Calculated properties

- F8SnTh [#100]: r2SCAN+rVV10 volumetric mass density 5.59 g/cc, E_compound − E_competing phases 55 meV per atom, cohesion energy 5.20 eV/atom
- AsPdPt [#189]: r²SCAN volumetric mass density 13.00 g/cc, E_compound − E_competing phases 105 meV per atom, cohesion energy 4.48 eV/atom, Fermi-level density of states 0.56 per eV per atom